isolated Mg⁰–Lu⁰ atom pair, lowest electronic state found, relative to the separate atoms
functional: scalar-relativistic MP2
remark: not checked against measurements
interaction energy (0.6 Å apart): 668.5 eV
interaction energy (0.7 Å apart): 385.5 eV
interaction energy (0.8 Å apart): 237.8 eV
interaction energy (0.9 Å apart): 155.3 eV
interaction energy (1 Å apart): 104.6 eV
interaction energy (1.1 Å apart): 71.26 eV

isolated Ne⁰–Zn⁰ atom pair, lowest electronic state found, relative to the separate atoms
functional: scalar-relativistic LDA
remark: not checked against measurements
interaction energy (2.8 Å apart): -0.007 eV
interaction energy (3 Å apart): -0.023 eV